According to HSE06@PBE, the (010) surface of KO3I [P21/m] (9.6 Å film) has an ionization energy of 7.3 eV.

At the HSE12+SOC level, the Al3InP2As2 (11-20) surface [R3m, No. 160] (6.0 Å slab) shows an ionization energy of 6.0 eV.

At the r2SCAN level, the Sn2BaTe3 (110) surface [Pmc21, No. 26] (4.1 Å slab) shows an ionization energy of 4.8 eV.

According to HSE06, the MgCa4Te5 (11-20) surface [R-3m, No. 166] (4.4 Å slab) has an ionization energy of 5.3 eV.

At the HSE03 level, the Pb2SSe (101) surface [P4/nmm, No. 129] (12.3 Å slab) shows an ionization energy of 4.8 eV.

At the r2SCAN+D3(BJ) level, the Zn3CdSe2Te2 (010) surface [Cm, No. 8] (8.4 Å slab) shows an ionization energy of 5.8 eV.

According to HISS, a (110)-oriented slab of MnSc2Mg2S6 (slab thickness of about 10 Å, surface indexed in the ordered cell) has an ionization energy of 6.2 eV.

According to PBEsol, the (11-20) surface of MgCd2ZnSe4 [P3m1] (4.2 Å film) has an ionization energy of 6.1 eV.

At the vdW-DF-C09 level, the Ag2SrTe2 (11-20) surface [P-3m1, No. 164] (13.9 Å slab) shows an ionization energy of 4.3 eV.

At the rev-vdW-DF2 level, the (100) surface of Sc2S2Se [Immm] (7.4 Å film) shows an ionization energy of 5.4 eV.

According to HSE06, the Zn2HgCdTe4 (010) surface [Cm, No. 8] (8.8 Å slab) has an ionization energy of 5.7 eV.

According to LDA, the (110) surface of PbSn2SSe2 [I4/mmm] (14.8 Å film) has an ionization energy of 4.2 eV.

According to r2SCAN+rVV10, a 2D sheet of Mo4Se7S [R3m, No. 160] (2 monolayers) (remark: doubtful) has an ionization energy of 5.3 eV.

According to r2SCAN+rVV10, the NbBiO4 (101) surface [I41/a, No. 88] (9.6 Å slab) has an ionization energy of 6.1 eV.

According to HSE12, the HgPtCs2Br6 (100) surface [I4/mmm, No. 139] (3.9 Å slab) has an ionization energy of 6.5 eV.

At the LAK level, the GaIn4As5 (11-20) surface [R3m, No. 160] (4.2 Å slab) shows an ionization energy of 5.4 eV.

According to HSE06, the Tl2MgSiSe4 (100) surface [I-42m, No. 121] (4.0 Å slab) has an ionization energy of 6.2 eV.

At the TM level, a 2D sheet of CdPb2O2Cl2 [C2/m, No. 12] (2 monolayers) shows an ionization energy of 5.8 eV.

At the mTASK level, a (100)-oriented slab of In4RbI5 (approximately 11 Å thick, {310} in cubic notation, with lithium replacing the outermost indium) shows an ionization energy of 4.7 eV.

At the HSE12 level, the (100) surface of SrSbO2Cl [Cmcm] (8.5 Å film) shows an ionization energy of 6.7 eV.

According to r2SCAN, the Mn2Rb3Br7 (100) surface [I4/mmm, No. 139] (7.9 Å slab) (remark: not the ground state) has an ionization energy of 4.8 eV.

According to HSE06, the Ba4PI5 (010) surface [C2/m, No. 12] (9.7 Å slab) has an ionization energy of 4.4 eV.

At the r2SCAN level, the GeSi5C2 (11-20) surface [P3m1, No. 156] (6.7 Å slab) shows an ionization energy of 4.8 eV.

At the HSE06 level, the Bi2Rb3Cs3 (11-20) surface [P3m1, No. 156] (16.1 Å slab) shows an ionization energy of 2.3 eV.

According to rVV10, a 2D sheet of HfS2 [R-3m, No. 166] (1L) has an ionization energy of 6.5 eV.

According to HISS, the InLiSe2 (11-20) surface [R-3m, No. 166] (11.7 Å slab) has an ionization energy of 6.3 eV.

At the LDA level, the Zn2AgBO4 (100) surface [I-42m, No. 121] (7.1 Å slab) shows an ionization energy of 6.8 eV.

According to r2SCAN+rVV10, the GeSb2Se2Te2 (10-11) surface [R-3m, No. 166] (10.6 Å slab) has an ionization energy of 4.6 eV.

According to r2SCAN, the (11-20) surface of Cd4Se3Te [R3m] (6.6 Å film) has an ionization energy of 5.8 eV.

At the r2SCAN level, the Zn2Hg2MgSe5 (100) surface [I-4m2, No. 119] (4.2 Å slab) shows an ionization energy of 5.8 eV.

According to BEEF-vdW, the (100) surface of Fr2RbNbTe4 [I-42m] (13.8 Å film) (remark: doubtful: the cells may differ in a second way, such as a distortion that only some of them made, so their differences needn't come from the stated change) has an ionization energy of 5.0 eV.

According to r2SCAN, the CuScBaSe3 (010) surface [P21/m, No. 11] (6.0 Å slab) has an ionization energy of 4.5 eV.